Computed values

Formula  Symmetry  System  Theory  Remark  Result
tetragonal Ba<sub>2</sub>TlVO<sub>6</sub>  I4/m  keeping the Ba<sub>2</sub>TlNbO<sub>6</sub> lattice  r2SCAN0+SOC  doubtful  calculated E<sub>g</sub> 3.2 eV
Be2MgHgSe4  I-4  on the lattice of Be2CdHgSe4  DFT-r2SCAN  -  ε<sub>s</sub> 11
hexagonal YHBrI  P6<sub>3</sub>mc  -1% [0001] uniaxial strain  rVV10  without LO-TO splitting  highest phonon wavenumber at q = 0 (without LO–TO splitting) 976 cm-1
cubic CsNa<sub>2</sub>As  Fm-3m  -  AM05  without LO-TO splitting  highest phonon wavenumber at q = 0 (without LO–TO splitting) 136 cm-1
orthorhombic HfSc<sub>2</sub>Mn<sub>3</sub>Ge<sub>3</sub>  Amm2  -  TPSS  doubtful: it includes the strain energy of another functional's geometry  ΔE<sub>f</sub> -0.6 eV/atom
WRhAl  P3112  -  DFT-HSE06  -  ΔE<sub>f</sub> -0.3 eV/atom
monoclinic Ca<sub>3</sub>HfZr<sub>2</sub>Sb<sub>6</sub>  Cm  -  PET-MAD-S 1.6 (machine-learned potential)  -  shear modulus (VRH average) 31.22 GPa; modulus of elasticity (Hill average) 79.09 GPa; frequency of the highest optical mode at Γ in the computed cell 194.7 cm-1; ΔH<sub>mix</sub> relative to CaZrSb<sub>2</sub> (R3m) and CaHfSb<sub>2</sub> (R3m) 0.145 meV/atom; isotropic Poisson ratio (VRH) 0.267; longitudinal sound speed in the polycrystalline material 4.086 km s⁻¹
orthorhombic ZnCdAt<sub>4</sub>  P222<sub>1</sub>  +1.8% shear deformation between [010] and [001]  HSEsol  -  calculated E<sub>g</sub> 2.6 eV
AgZn2Ga  R3m  -  PET-MAD-S 1.6 (machine-learned potential)  -  lowest q = 0 optical phonon frequency ν<sub>opt</sub> (minus sign if imaginary) 55.89 cm-1
tetragonal HfPd<sub>3</sub>Zn<sub>2</sub>  P4/mmm  -  DFT-r2SCAN  -  volumetric mass density 11.20 g/cm^3; average nearest-neighbor distance ⟨d<sub>NN</sub>⟩ 2.704 Å; average distance between Hf and its 12 nearest neighbours 2.891 Å
tetragonal IrNi<sub>4</sub>Zn<sub>5</sub>  P4/mmm  -  DFT-HSE06  -  calculated E<sub>g</sub> 0.0 eV
monoclinic Ca<sub>2</sub>LaTaO<sub>6</sub>  C2/m  +3.38% shear deformation between [100] and [010]  DFT-PBEsol  -  lowest q = 0 optical phonon frequency ν<sub>opt</sub> (minus sign if imaginary) -37.01 cm-1; mean electronic dielectric constant ε<sub>∞</sub> 4.511; n<sub>avg</sub> (long-wavelength limit, mean over directions) 2.124
LiZr3  P63/mmc  -  DFT-HSE06  -  calculated E<sub>g</sub> 0.0 eV
rhombohedral YTlSTe  R3m  -  N12-SX  -  cell volume per atom 31 A^3/atom
rhombohedral MgSnTe<sub>2</sub>  R-3m  -  rSCAN  -  density of electronic states g(E) within roughly 0.2 eV on either side of the Fermi level 0.016 states/eV per atom
orthorhombic ZnAl<sub>3</sub>  Cmmm  -  DFT-PBEsol  -  calculated E<sub>g</sub> 0.0 eV